Calculated properties

RPBE predicts that the orthorhombic LaNiGa2 (131) surface [Cmmm] has an adsorption energy of H by RPBE of -0.39 eV, an adsorption energy of O by RPBE of -1.78 eV and an adsorption energy of H less that of O by RPBE of 1.39 eV.
Our DFT code (r2SCAN) gives GaSe, doped with 10^16.2 cm⁻³ Zn, grown at 600 °C with anion share 1 a log10 of the holes per cm³ of 16.02, an acceptor level of 0.149 eV and a supersaturation of -0.324 eV.
r2SCAN predicts that the tetragonal BaPd2P2 (113) surface [P4/mmm] has a surface energy of 0.81 J/m².
HSE06 gives monoclinic CaBeZnAs2 [P2/m] a calculated band gap of 1.02 eV.
r2SCAN+rVV10 predicts that tetragonal NaPdGa [P4/nmm] has a density of 5.54 g/cm³, a cohesive energy of 3.28 eV/atom and a states at Fermi level of 0.18 per eV per atom.
r2SCAN+rVV10 predicts that orthorhombic Th2AuGe3 [Imm2] has a volume of 22.6 Å³ per atom.
r2SCAN predicts that rhombohedral CaSnSe2 [R-3m] has a density of 4.85 g/cm³, an energy above competing phases of 70 meV/atom and a cohesive energy of 3.92 eV/atom.
r2SCAN gives a hydrogen interstitial defect (H_{i}) in monoclinic NdTb2Ni2 [C2/m] (remark: 4f moments left out) a binding energy of one added H atom of 0.95 eV, a volume that one added H atom takes up of 1.8 Å³ and a change of the cell's net moment with one H atom added of 0.00 μB.
r2SCAN, against HSE06's band edges gives a fluorine atom occupying an oxygen lattice site (FO) in triclinic Na2Sc2Si3O10 [P-1] a dopant donor level below the conduction-band bottom of 1.39 eV and a defect's deepest level, from the nearer band edge of 1.39 eV.
r2SCAN+rVV10 predicts that C11b Hf2Cu has a formation energy of -0.15 eV per atom.
VASP (PBEsol with hybrid band edges) gives 1160 °C-grown Si with 10^17.25/cm³ In doping a log10 of the holes per cm³ of 17.05, a log10 of the compensating charge per cm³ of 12.73 and a log10 of the solubility per cm³ of 17.52.
learned potential, on a structure that it relaxed and DFT didn't gives the monoclinic NiGeSb (100) surface [P21/c] an adsorption energy of H by a learned potential, which relaxed the structure of -0.04 eV, an adsorption energy of CO by a learned potential, which relaxed the structure of -0.95 eV and an adsorption energy of H less that of CO by a learned potential, which relaxed the structure of 0.91 eV.
r2SCAN gives orthorhombic IrB [Cmcm] a magnetic moment of 0.00 μB per atom.
PBE gives orthorhombic HfSiTe [Cmcm] a magnetic moment of 0.00 μB per atom.
r2SCAN gives orthorhombic ZrNiSi [Pnma] a formation energy of -0.94 eV per atom.
PBEsol predicts that Ge(111) with mixed As/CN/P termination (1/3 ML each) under +0.5% strain (remark: counted from the hydrogen-terminated face) has an added surface stress of 2.21 N/m.